Calculated properties

1. Ge2VF8 (P-1): r2SCAN+U+rVV10 volume per atom 14.8 Å³ per atom
2. V7S8 (vanadium sulfide) (P-1): r2SCAN stiffness coefficient c11 151 GPa, stiffness coefficient c12 47.9 GPa, stiffness coefficient c13 61.1 GPa, stiffness coefficient c22 159 GPa, stiffness coefficient c23 66.7 GPa, stiffness coefficient c33 184 GPa
3. YPtSi (yttrium platinum silicide) (Pnma): r2SCAN stiffness coefficient c44 91.4 GPa, stiffness coefficient c55 74.5 GPa, stiffness coefficient c66 54.9 GPa
4. ThPa3O8 (thorium protactinium oxide) (R-3m): r2SCAN DOS(E_F) (with SOC) 0.77 per eV per atom
5. Au-Ga-Bi compound Au5GaBi (P4/mmm): r2SCAN Au 5d partial density of states at the Fermi level per eV per Au atom 0.11, Ga 4s partial density of states at the Fermi level per eV per Ga atom 0.15, Ga 4p partial density of states at the Fermi level per eV per Ga atom 0.43, Bi 6s partial density of states at the Fermi level per eV per Bi atom 0.022, Bi 6p partial density of states at the Fermi level per eV per Bi atom 0.66
6. cobalt monoboride (I41/amd): r2SCAN shear modulus 162 GPa, Young's modulus of elasticity 415 GPa, Poisson coefficient 0.28, density 7.55 g/cm^3, inverse volume compressibility 308 GPa, universal anisotropy index A^U 0.20; vs experiment: CoB (Pnma): density = 7.25 g/cm³ (291 K)
7. TlPbSbCl6 (P-31c): r2SCAN bandgap (r2SCAN, SOC not included) 2.81 eV
8. (C6H12N10)Cl2 (P-1): r2SCAN+rVV10 electron band mass 1.90 m_e
9. Hf3ZrN4 (hafnium zirconium nitride) (P63/mmc): r2SCAN ε_1 at 633 nm -14, imaginary part of the relative permittivity at 633 nm 11
10. Ti3TeS5 (P3m1): r2SCAN+rVV10 (remark: metallic, and in good metals electrons carry most of the heat) ratio of bulk modulus to shear modulus 1.49, speed of sound (longitudinal) 4.39 km s⁻¹, shear-wave speed c_s 2.61 km s⁻¹, Debye sound velocity v_D 2.89 km s⁻¹, Debye temperature T_D 314 K, minimal lattice thermal conductivity (k_min) 0.71 W/(m K)
11. Hf-Zr-Mo-Zn compound HfZrMoZn (P4mm): r2SCAN electronic DOS at the Fermi energy 0.86 per eV per atom
12. Sc2RhIr (Fm-3m): r2SCAN (remark: metallic, and in good metals electrons carry most of the heat) electronic part of the thermal conductivity at room temperature derived from the electrical resistivity via the W–F law 160 W/(m K), ratio of bulk modulus to shear modulus 2.40, speed of sound (longitudinal) 5.17 km s⁻¹, shear-wave speed c_s 2.67 km s⁻¹, Debye sound velocity v_D 2.99 km s⁻¹, Debye temperature T_D 349 K, minimal lattice thermal conductivity (k_min) 0.90 W/(m K)